Calculated properties

Cu2HgGeSeS2Te (Cm) by PBEsol → E$_{form}$ -0.22 eV atom⁻¹